DFT results

* α-cristobalite SiO2(101) with 4.9 single silanols per nm², surface O atom (bonded to Si, and to Mo of the adsorbate; 0.3 Å below the adsorbate-free surface's top heavy atom) beside the adsorbed product of the step O-Mo(NMe2)3* → O-MoH(NMe2)2* + MeN=CH2 (earlier: Mo(NMe2)4 binds at O-H and loses NMe2 as HNMe2), coverage 0.61 per nm²: PBEsol ΔSCF on r²SCAN+rVV10 geometries (remark: its lab check passed, but had no case like this; not fully relaxed in its magnetic state; the product may have lower forms) core-level O 1s binding energy (from the vacuum level of the adsorbate-free surface, calibrated to one measured line) 536.92 eV, core-level O 1s binding-energy shift (relative to the substrate's own line) -1.02 eV
* hydroxylated (1̄11) surface of monoclinic HfO₂ with 2.3 terminal and 2.3 bridging OH groups per nm², O atom (bonded to C, and to Hf of the surface) of intact adsorbed hexafluoroacetylacetone (enol), at a coverage of 0.76/nm²: r²SCAN ΔSCF on r²SCAN+rVV10 geometries (remark: its lab check passed, but had no case like this; at best metastable, as a reacted form is lower; a bond of the surface opens) core-level O 1s binding energy (from the vacuum level of the adsorbate-free surface, calibrated to one measured line) 536.82 eV, core-level O 1s binding-energy shift (relative to the substrate's own line) 1.62 eV, initial-state part of the O 1s shift (relative to the substrate's own line) 0.84 eV, final-state (screening) part of the O 1s shift (relative to the substrate's own line) 0.78 eV
* a-Al₂O₃ (7.2 OH/nm²), O atom (in CH3O3S; bonded to S; accepting an H bond from O; one of 2 alike) of reacted MeSO3H (split into CH3O3S (on Al) and H (on O)), at a coverage of 0.90/nm²: PBEsol ΔSCF on r²SCAN+rVV10 geometries (remark: its lab check passed, but had no case like this; one small patch, and a learned potential made the glass; the surface is metastable, as it has a lower form; other products may be lower) core-level O 1s binding energy (from the vacuum level of the adsorbate-free surface, calibrated to one measured line) 537.41 eV, core-level O 1s binding-energy shift (relative to the substrate's own line) 1.37 eV
* NH₂- and NH-covered beta-phase Si₃N₄(0001) (6.0 and 6.0 per nm², respectively), O atom (in C5H7O2, which has no bond to the surface; bonded to C; accepting 3 H bonds from N; one of 2 alike) of reacted acetylacetone (enol) (split into C5H7O2 (with no bond to the surface) and H (on N)), at a coverage of 0.67/nm²: r²SCAN ΔSCF on r²SCAN+rVV10 geometries (remark: its lab check passed, but had no case like this; other products may be lower) core-level O 1s binding energy (from the vacuum level of the adsorbate-free surface, calibrated to one measured line) 534.61 eV
* bare Co(0001), O atom (bonded to C, and to 3 Co of the surface; accepting an H bond from O) of intact adsorbed acetylacetone (enol), coverage 1.19 per nm²: r²SCAN ΔSCF on r²SCAN+rVV10 geometries (remark: its lab check passed, but had no case like this) core-level O 1s binding energy (from the Fermi level, calibrated to one measured line) 531.36 eV
* hydroxylated monoclinic ZrO2(-111), with 4.5 bridging OH per nm²: HSE06 ΔSCF on r²SCAN+rVV10 geometries (remark: its lab check passed, but had no case like this) core-level O 1s binding energy (interior line, about 5 Å deep, from the vacuum level, calibrated to one measured line) 534.63 eV
* hydroxylated β-Ga₂O₃(010) (5.8 terminal OH/nm², 5.8 bridging OH/nm²), surface O atom (bonded to 2 Ga, and to Hf of the adsorbate; 1.7 Å below the adsorbate-free surface's top heavy atom) beside the adsorbed product of the step O-H* + Hf(NMe2)4 → O-Hf(NMe2)3* + HNMe2, at a coverage of 0.73/nm²: PBEsol ΔSCF on r²SCAN+rVV10 geometries (remark: its lab check passed, but had no case like this; the product may have lower forms) core-level O 1s binding energy (from the vacuum level of the adsorbate-free surface, calibrated to one measured line) 535.14 eV, core-level O 1s binding-energy shift (relative to the substrate's own line) -0.64 eV
* bare anatase TiO2(101), O atom (in Cl3MoO; bonded to Mo, and to Ti of the surface) of reacted MoOCl4 (split into Cl3MoO (on O and Ti) and Cl (on Ti)), coverage 0.86 per nm²: r²SCAN ΔSCF on r²SCAN+rVV10 geometries (remark: its lab check passed, but had no case like this; other products may be lower) core-level O 1s binding energy (from the vacuum level of the adsorbate-free surface, calibrated to one measured line) 537.19 eV, core-level O 1s binding-energy shift (relative to the substrate's own line) 1.60 eV, initial-state part of the O 1s shift (relative to the substrate's own line) 1.59 eV, final-state (screening) part of the O 1s shift (relative to the substrate's own line) 0.01 eV
* bare NiSi(010), in the setting Pnma, whose b is the shortest axis, O atom (bonded to H and C, and to Si of the surface) of intact adsorbed EtOH, coverage 0.89 per nm²: r²SCAN ΔSCF on r²SCAN+rVV10 geometries (remark: its lab check passed, but had no case like this; the thin slab distorts; the surface is metastable, as it has a lower form) core-level O 1s binding energy (from the Fermi level, calibrated to one measured line) 533.88 eV
* bare RuAl(110), O atom (bonded to C, and to Ru of the surface; O-C 1.24 Å, O-surface Ru 2.17 Å; one of 3 alike) of intact adsorbed W(CO)6, coverage 1.00 per nm²: RPBE ΔSCF on r²SCAN+rVV10 geometries (remark: its lab check passed, but had no case like this; at best metastable, as a reacted form is lower) core-level O 1s binding energy (from the Fermi level, calibrated to one measured line) 530.93 eV
* bare Cu(111), O atom (bonded to 3 Cu of the surface) of reacted O3 (split into O2 (on Cu) and O (on Cu)), coverage 1.14 per nm²: RPBE ΔSCF on r²SCAN+rVV10 geometries (remark: other products may be lower) core-level O 1s binding energy (from the Fermi level, calibrated to one measured line) 528.80 eV